{"formula": "a-InGaZnO4", "case": "O atom (bonded to 4 Zn; 3.55 Å from the defect) at interstitial H (charge -1; as a hydroxyl; nearest metals Zn at 2.5 Å, Zn at 2.6 Å, In at 2.6 Å, In at 2.8 Å and Ga at 2.9 Å)", "xc": "LAK on r2SCAN geometries", "remark": "such values missed their lab check; a learned potential made the glass; metals trap two of the electrons, and in HSE06 such forms are almost never as stable as charge +1; includes a lasting rearrangement of the glass", "NQCC C_Q for ¹⁷O [MHz]": 2.47}